First-principles data

According to r2SCAN ΔSCF on r2SCAN+rVV10 geometries, a C atom (in C2H6N; bonded to 3 H and N; one of 2 alike) of the adsorbed product of the step SiMe3* → SiMe2* + Me* (earlier: SiMe3(NMe2) dissociates at its bond to NMe2) on bare W(110) (coverage 0.88 per nm²) (remark: not checked against measurements; the product may have lower forms) has a C 1s binding energy plus the adsorbate-free surface's work function, minus the 1s binding energy of C bonded to 3 H and one N in gas-phase Me3SiNMe2 of -0.89 eV, an initial-state shift ΔE_init(C 1s) relative to C bonded to 3 H and N in a free SiMe3(NMe2) molecule, corrected by adding the work function of the slab without adsorbate of 1.82 eV and a C 1s binding energy shift due to final-state screening (reference: carbon attached to 3 H and one N in an isolated SiMe3(NMe2) molecule, after addition of the work function of the surface without adsorbate) of -2.71 eV.
According to HSE06 ΔSCF on r2SCAN+rVV10 geometries, a C atom (bonded to 2 O and C) of intact adsorbed EtCOOH on dehydrated a-SiO2 (strained, exposed Si sites, 1.4 free OH nm⁻²) (θ = 0.69 nm⁻²) (remark: not checked against measurements; one small patch, and a learned potential made the glass; the surface is metastable, as it has a lower form; at best metastable, as a reacted form is lower; less sure, as electrons probably drifted into a level that the hole pulls down) has a core-level C 1s binding-energy shift (relative to C bonded to 2 O and C in gaseous EtCOOH) of 1.03 eV.
At the PBEsol ΔSCF on HSE06 geometries level, an added C atom (bonded to 1 C at 1.42 Å and 3 Si at 1.80 to 1.94 Å; 3.1 Å into the 4H-SiC from the interface at the Si face (0001) of 4H-SiC) at interstitial C (charge -1; spin moment 1 μB; 3.1 Å into the 4H-SiC from the interface at the Si face (0001) of 4H-SiC) in a stack of 4H-SiC with SiO2 films on its polar faces (remark: atoms' shifts narrowly missed their lab check; one small model of the interface; the mean of any spin-split line) shows a C 1s binding energy minus its average over interior sites of the 4H-SiC without the defect of -1.04 eV.
At the r2SCAN ΔSCF on r2SCAN+rVV10 geometries level, a C atom (in CH3O3S; bonded to 3 H and S) of the adsorbed product of the step OH* + MeSO3H → O3SMe* + H2O on hydroxylated monoclinic HfO2(-111) surface (2.3 terminal OH/nm², 2.3 bridging OH/nm²) (θ = 0.76 nm⁻²) (remark: not checked against measurements; the product may have lower forms) shows a C 1s core-level shift relative to C bonded to 3 H and S in gas-phase MeSO3H of -0.84 eV, an initial-state part of the C 1s shift (relative to C bonded to 3 H and S in gaseous MeSO3H) of 0.20 eV and a final-state (screening) part of the C 1s shift (relative to C bonded to 3 H and S in gaseous MeSO3H) of -1.04 eV.
At the r2SCAN ΔSCF on HSE06 geometries level, a C atom (bonded to 3 Si at 1.86 to 1.88 Å and 1 Al at 2.12 Å; 2.9 Å from the defect's centre; 0.8 Å into the 4H-SiC from the interface at the C face (000-1) of 4H-SiC) at a C dangling bond (backed by three Si) (charge -1; 0.9 Å into the 4H-SiC from the interface at the C face (000-1) of 4H-SiC) in a stack of Al2O3/4H-SiC(0001) stack (remark: atoms' shifts narrowly missed their lab check; one small model of the interface) shows a change in the same atom's C 1s binding energy on introducing the defect of -0.81 eV.
According to r2SCAN ΔSCF on r2SCAN+rVV10 geometries, a C atom (in C2H3O; bonded to O and C, and to Co of the surface) of reacted acetic acid (split into C2H3O (on Co and Si) and OH (on Si)) on uncovered (111) face of CoSi2 with a terminal silicon–cobalt–silicon trilayer (θ = 0.91 nm⁻²) (remark: not checked against measurements; other products may be lower) has a C 1s CLS (reference: C bonded to 2 O and C in AcOH gas, adsorbate-free surface WF added) of -4.82 eV, an initial-state C 1s CLS vs C bonded to 2 O and C in AcOH(g), with the adsorbate-free surface work function Φ added of 0.22 eV and a final-state contribution to the C 1s core-level shift relative to C bonded to 2 O and C in gas-phase AcOH after adding the work function of the adsorbate-free surface of -5.04 eV.
At the RPBE ΔSCF on r2SCAN+rVV10 geometries level, a C atom (in C3H9AlN; bonded to 3 H and N; one of 3 alike) of reacted AlH3(NMe3) (split into C3H9AlN (on Ir) and 3 × H (on Ir)) on pristine iridium (111) substrate (θ = 0.98 nm⁻²) (remark: not checked against measurements; other products may be lower; the hole is probably overscreened in this small cell; a charge-transfer final state, so the main line may lie higher) shows a core-level C 1s binding-energy shift (relative to C bonded to 3 H and N in gaseous AlH3(NMe3), after adding the adsorbate-free surface's work function) of 0.89 eV.
According to r2SCAN ΔSCF, a silicon interstitial (Si_i) in 4H-CSi (P63mc) (4H polytype, charge +2, atom: C with 5 Si at 1.86 to 2.05 Å, 1.9 Å from the defect) (remark: such values missed their lab check) has a C 1s core-level shift relative to the same site in the perfect crystal of 1.97 eV, a C 1s core-level shift with respect to the site-averaged pristine bulk value of 1.94 eV, an initial-state term of ΔE_B(C 1s) (defective minus perfect crystal, same site) of 2.25 eV and a screening contribution to the C 1s binding-energy shift with respect to the corresponding site in the pristine crystal of -0.28 eV.